Calculated properties

Within HSE, the zirconium germanide Zr2Ge in I4/mcm, no. 140 is found to have a DOS within ~0.4 eV of E_F of 0.342 states/eV per atom and a highest Γ-point phonon frequency of the simulation cell of 258.9 cm-1.

Ta3C2S in P63/mmc, no. 194 was studied in DFT-LDA, where its DOS within ~0.4 eV of E_F equals 0.324 states/eV per atom.

Within DFT-LDA, LaC2 in Fmmm is found to have a DOS within ~0.4 eV of E_F of 0.350 states/eV per atom.

Within DFT-LDA, L12 TiAl3 in Pm-3m is found to have a DOS within ~0.4 eV of E_F of 0.555 states/eV per atom.

Within vdW-DF-cx, BaPtGe3 in Fmm2 is found to have a DOS within ~0.4 eV of E_F of 0.339 states/eV per atom.

Within r2SCAN+SOC, Au4In7Sn in P-43m (remark: doubtful) is found to have a DOS within ~0.4 eV of E_F of 0.300 states/eV per atom.

Within HISS, FePt2Ni intermetallic in C2/m, no. 12 (remark: doubtful: it relaxed to a cell whose proportions differ from the given one's by over 8%) is found to have a DOS within ~0.4 eV of E_F of 0.217 states/eV per atom, a degree of spin polarisation around E_F of -19.22 % and a largest atomic spin magnetic moment of 3.551 μB.

Within r²SCAN, the zirconium titanium cobalt germanide Zr2TiCo6Ge3 in Immm, no. 71 is found to have a DOS within ~0.4 eV of E_F of 0.217 states/eV per atom, a degree of spin polarisation around E_F of 83.78 %, a highest Γ-point phonon frequency of the simulation cell of 277.5 cm-1, a largest atomic spin magnetic moment of 1.206 μB and an excess enthalpy over a mechanical mixture of Fm-3m TiCo2Ge and Fm-3m ZrCo2Ge of 7.692 meV atom⁻¹.